Simulation summary

gaseous Si(SiMe3)F3, name: trifluoro(trimethylsilyl)silane
functional: ωB97M-V without VV10//ωB97X-D3(BJ)
remark: not checked against measurements
mean static electronic polarisability: 13.1 Å³

gaseous Cu(O2CH)2, name: bis(formato)copper
functional: ωB97M-V without VV10//ωB97X-D3(BJ)
remark: not checked against measurements
mean static electronic polarisability: 8.71 Å³